MgSn$_3$C$_4$N$_8$ [R$\bar{3}$m]
functional: BEEF-vdW
remark: without LO-TO splitting
highest Γ-point phonon frequency: 1943 cm-1

MoPtGa [Cmmm]
functional: SevenNet-l3i5 (machine-learned potential)
mean atomic volume: 15.2 Å³/atom

In3N2As [I-4m2]
functional: r²SCAN
unit cell dimension a: 3.814 Å
unit cell dimension c: 15.85 Å
theoretical density: 6.444 g/cm³
average nearest-neighbor distance: 2.270 Å

Nb$_3$Si$_2$ [P4/mbm], at p = 10 GPa
functional: LDA
remark: doubtful: the average over energy may be far from the value at the Fermi level itself, and can even change the other way
DOS near E$_F$ (about ±0.2 eV): 0.688 states/eV per atom

AgC4N3 [Ima2]
functional: r2SCAN+D3(BJ)
harmonic average of the effective mass of holes over crystal directions: 2.079 m0

CdMg$_7$S$_6$Se$_2$ [P3m1]
functional: r²SCAN
calculated energy band gap: 2.93 eV

NiCu6Zn [P4/mmm], +0.75% biaxial strain in the (001) plane
functional: r²SCAN
lattice strain perpendicular to the (001) planes: -1.161 %

HfNi$_7$ [P$\bar{6}$m2]
functional: PET-OMat-S (machine-learned potential)
lowest optical-branch frequency at the BZ center (negative for an imaginary mode): 98.83 cm-1

MnCu4Al5 [P4/mmm]
functional: r²SCAN
remark: doubtful
DOS near E$_F$ (about ±0.2 eV): 0.269 states/eV per atom

B2 NiAl [Pm-3m]
functional: GGA-PBEsol
calculated energy band gap: 0.00 eV
experimental value: band gap 0 eV (CsCl structure, metallic, no gap)

W$_4$AlGeC$_2$ [P$\bar{6}$m2]
functional: r²SCAN
formation energy per atom: 0.11 eV/atom

ordered InP$_{0.5}$Sb$_{0.5}$ [P3m1]
functional: HSE12s
calculated energy band gap: 0.00 eV